{"compound": "NbPt2Al", "space_group": "P4/mmm", "method": "AM05", "density of states within about 0.2 eV of the Fermi level [states/eV per atom]": 0.652, "mean Fermi velocity [10⁵ m/s]": 4.163}
{"compound": "RbCaBr3", "space_group": "Pm-3m", "method": "DFT (PBEsol)", "computed band gap [eV]": 4.04}
{"compound": "MgAg2Zn3", "space_group": "P6/mmm", "method": "PET-OMAD-S (machine-learned potential)", "lowest optical phonon at the zone centre (negative if imaginary) [cm⁻¹]": -39.88}
{"compound": "Li2GeI4", "space_group": "C2/m", "method": "DFT (r2SCAN)", "computed smallest direct gap [eV]": 2.419}
{"compound": "BeZnTe2", "space_group": "P-4m2", "system": "-0.75% uniaxial strain along [001]", "method": "WC", "energy relative to the unstrained cell [meV/atom]": 0.286, "uniaxial stress, positive in tension [GPa]": -0.424}
{"compound": "WAu3", "space_group": "Pmmm", "method": "SCAN", "computed band gap [eV]": 0.00}
{"compound": "HfNb2V3N6", "space_group": "P312", "method": "DFT (r2SCAN)", "remark": "doubtful", "volume [Å³ per atom]": 10.2}
{"compound": "GaN (gallium mononitride)", "system": "+1.2% strain applied along the [1-100] axis", "method": "DFT (PBEsol)", "computed band gap [eV]": 1.83, "experimental value": "unstrained GaN (wurtzite, P63mc): band gap = 3.44 eV (300 K)"}
{"compound": "K2MgGeS4", "space_group": "I-42m", "method": "hybrid DFT (HSE06)", "electron effective mass [electron masses]": 0.68}
{"compound": "FePb3SeTe3", "space_group": "R3m", "method": "r2SCAN+rVV10", "remark": "not the ground state; doubtful: the run may have ended in a false, metastable or unconverged electronic or spin state", "density of states within about 0.2 eV of the Fermi level [states/eV per atom]": 0.414, "spin polarisation near the Fermi level [%]": -97.04}
{"compound": "Cd3Zn2Te5", "space_group": "I-4m2", "method": "DFT (PBEsol)", "remark": "doubtful", "mean electronic relative permittivity": 9.110, "long-wavelength refractive index (mean over directions)": 3.018}
{"compound": "Ag2Zn2In2Te3Se3", "space_group": "P1", "method": "HISS", "computed band gap [eV]": 1.13}
{"compound": "TaW4", "space_group": "R-3m", "system": "+1% biaxial strain in the (11-20) plane", "method": "OFR2", "volume [Å³ per atom]": 16.3}
{"compound": "SrPbF6 (strontium hexafluoroplumbate(IV))", "space_group": "R-3", "system": "sheared by +6.75% between the [1-100] and [11-20] axes", "method": "DFT (r2SCAN)", "remark": "without LO-TO splitting", "highest zone-center phonon [cm⁻¹]": 552}
{"compound": "In3Ga3SSe5", "space_group": "Cm", "system": "(001) biaxial strain, ε = +1.5%", "method": "SevenNet-0+D3(BJ) (machine-learned potential)", "lowest optical phonon at the zone centre (negative if imaginary) [cm⁻¹]": 34.17}
{"compound": "MnFeCo2Ni6", "space_group": "Pm", "method": "SevenNet-l3i5 (machine-learned potential)", "transverse speed of sound in a polycrystal [km/s]": 3.231, "elastic Debye temperature [K]": 488.6}